DFT results

Within scalar-relativistic r²SCAN, an isolated pair of neutral Ni and Re atoms (lowest electronic state found) is found to have an energy of the HOMO with the atoms 0.8 Å apart of -4.77 eV, an energy of the HOMO with the atoms 0.9 Å apart of -4.75 eV, an energy of the HOMO with the atoms 1 Å apart of -4.65 eV, an energy of the HOMO with the atoms 1.1 Å apart of -4.50 eV, an energy of the HOMO with the atoms 1.2 Å apart of -4.31 eV and an energy of the HOMO with the atoms 1.3 Å apart of -4.12 eV.

Within scalar-relativistic r²SCAN, an isolated pair of neutral Tc and Cd atoms (lowest electronic state found) is found to have an energy of the HOMO with the atoms 0.35 Å apart of -5.27 eV, an energy of the HOMO with the atoms 0.4 Å apart of -4.09 eV, an energy of the HOMO with the atoms 0.45 Å apart of -4.13 eV, an energy of the HOMO with the atoms 0.5 Å apart of -4.71 eV, an energy of the HOMO with the atoms 0.6 Å apart of -4.39 eV and an energy of the HOMO with the atoms 0.7 Å apart of -3.94 eV.

an isolated pair of neutral He and Pt atoms (lowest electronic state found) was studied in scalar-relativistic r²SCAN, where its energy of the HOMO with the atoms 0.35 Å apart equals -6.97 eV, its energy of the HOMO with the atoms 0.4 Å apart equals -7.01 eV, its energy of the HOMO with the atoms 0.45 Å apart equals -7.03 eV, its energy of the HOMO with the atoms 0.5 Å apart equals -7.05 eV, its energy of the HOMO with the atoms 0.6 Å apart equals -6.94 eV and its energy of the HOMO with the atoms 0.7 Å apart equals -6.70 eV.

Within scalar-relativistic r²SCAN, an isolated neutral Be–O atom pair (lowest-energy electronic state found) is found to have an energy of the HOMO with the atoms 0.6 Å apart of -4.32 eV, an energy of the HOMO with the atoms 0.7 Å apart of -4.74 eV, an energy of the HOMO with the atoms 0.8 Å apart of -5.13 eV, an energy of the HOMO with the atoms 0.9 Å apart of -5.43 eV, an energy of the HOMO with the atoms 1 Å apart of -5.96 eV and an energy of the HOMO with the atoms 1.1 Å apart of -6.41 eV.

an isolated pair of neutral Sr and Y atoms (lowest electronic state found) was studied in scalar-relativistic r²SCAN, where its energy of the HOMO with the atoms 2.2 Å apart equals -2.56 eV, its energy of the HOMO with the atoms 2.4 Å apart equals -2.57 eV, its energy of the HOMO with the atoms 2.6 Å apart equals -2.82 eV, its energy of the HOMO with the atoms 2.8 Å apart equals -2.98 eV and its energy of the HOMO with the atoms 3 Å apart equals -3.07 eV.

an isolated pair of neutral Ne and Hg atoms (lowest electronic state found) was studied in scalar-relativistic r²SCAN, where its energy of the HOMO with the atoms 1.2 Å apart equals -2.69 eV, its energy of the HOMO with the atoms 1.3 Å apart equals -3.11 eV, its energy of the HOMO with the atoms 1.4 Å apart equals -3.67 eV, its energy of the HOMO with the atoms 1.5 Å apart equals -4.25 eV, its energy of the HOMO with the atoms 1.6 Å apart equals -4.78 eV and its energy of the HOMO with the atoms 1.8 Å apart equals -5.59 eV.

Within scalar-relativistic r²SCAN, an isolated neutral O–Mg atom pair (lowest-energy electronic state found) is found to have an energy of the HOMO with the atoms 0.07 Å apart of -2.36 eV, an energy of the HOMO with the atoms 0.1 Å apart of -2.28 eV, an energy of the HOMO with the atoms 0.125 Å apart of -1.96 eV, an energy of the HOMO with the atoms 0.15 Å apart of -3.56 eV, an energy of the HOMO with the atoms 0.2 Å apart of -9.90 eV and an energy of the HOMO with the atoms 0.25 Å apart of -8.83 eV.

Within scalar-relativistic r²SCAN, an isolated neutral Br–W atom pair (lowest-energy electronic state found) is found to have an energy of the HOMO with the atoms 0.35 Å apart of -2.80 eV, an energy of the HOMO with the atoms 0.4 Å apart of -3.42 eV, an energy of the HOMO with the atoms 0.45 Å apart of -4.08 eV, an energy of the HOMO with the atoms 0.5 Å apart of -3.60 eV, an energy of the HOMO with the atoms 0.6 Å apart of -3.25 eV and an energy of the HOMO with the atoms 0.7 Å apart of -3.34 eV.